[PET-OMAD-S (machine-learned potential)] Cd2Zn2S3Te (P3m1): softest optical mode frequency at q = 0 (negative if unstable) = 27.94 cm^-1, lattice thermal conductivity (κ_xx + κ_yy + κ_zz)/3 at room temperature = 2.676 W/(m·K), in-plane (⊥ c) lattice thermal conductivity at room temperature = 2.996 W/(m·K), c-axis lattice thermal conductivity at room temperature = 2.035 W/(m·K), mean phonon thermal conductivity κ_ph at room temperature, excluding phonon-isotope scattering = 2.731 W/(m·K)
[HSE06 hybrid DFT] intermetallic Mg2CdSc6In3 (C2/m), +2.4% equibiaxial strain in (100): softest optical mode frequency at q = 0 (negative if unstable) = 55.57 cm^-1
[vdW-DF-C09] intermetallic MgRuGa (Pmmm), (100) in-plane biaxial strain of +2.4%, no out-of-plane cell relaxation: softest optical mode frequency at q = 0 (negative if unstable) = 140.6 cm^-1
[r2SCAN meta-GGA] intermetallic AuGa (P6_3/mmc): softest optical mode frequency at q = 0 (negative if unstable) = 45.01 cm^-1
[PET-OMAD-S (machine-learned potential)] In4Ga3N3As4 (R3m): softest optical mode frequency at q = 0 (negative if unstable) = 14.79 cm^-1
[HSE06 hybrid DFT] Heusler MnCo2Sb (Fm-3m): softest optical mode frequency at q = 0 (negative if unstable) = 195.6 cm^-1
[DFT (PBEsol)] intermetallic RhCu2Al (P4/mmm): softest optical mode frequency at q = 0 (negative if unstable) = 166.2 cm^-1, ab-plane electron-phonon resistivity at room temperature = 7.627 μΩ-cm, phonon-induced electrical resistivity in the c direction at room temperature = 20.68 μΩ-cm, dimensionless electron–phonon coupling λ_el-ph = 0.254, electronic mean free path ℓ at room temperature = 15.90 nm
[r2SCAN+D3(BJ)] LaHF2 (R3m): softest optical mode frequency at q = 0 (negative if unstable) = 186.3 cm^-1
[SG4] In2GaAsSb2 (P3m1), +1.5% equibiaxial strain in (0001): softest optical mode frequency at q = 0 (negative if unstable) = 24.78 cm^-1
[SevenNet-l3i5 (machine-learned potential)] rhombohedral BaBiO3: softest optical mode frequency at q = 0 (negative if unstable) = 34.52 cm^-1
[r2SCAN meta-GGA] sodium potassium bromide NaK2Br3 (I4/mmm), in the unit cell of NaK2Cl3: softest optical mode frequency at q = 0 (negative if unstable) = 31.28 cm^-1, ε_∞ (isotropic average) = 2.707, long-wavelength index of refraction (isotropic average) = 1.645, birefringence (n_e − n_o) = -0.003
[DFT (PBEsol)] KAs4O6Cl (P6/mmm): softest optical mode frequency at q = 0 (negative if unstable) = 11.61 cm^-1
[PET-MAD-S 1.6 (machine-learned potential)] Mg2GeSiAs4 (I-42m): softest optical mode frequency at q = 0 (negative if unstable) = 81.62 cm^-1
[vdW-DF3-opt1] Te (P3_121) (remark: doubtful: it relaxed to a cell whose proportions differ from the given one's by over 8%): softest optical mode frequency at q = 0 (negative if unstable) = 80.68 cm^-1
[PET-OMAD-S (machine-learned potential)] In7NP6 (I-4m2): softest optical mode frequency at q = 0 (negative if unstable) = 41.12 cm^-1
[r2SCAN meta-GGA] Fr2Ga2Sb2O (C2/m): softest optical mode frequency at q = 0 (negative if unstable) = 36.06 cm^-1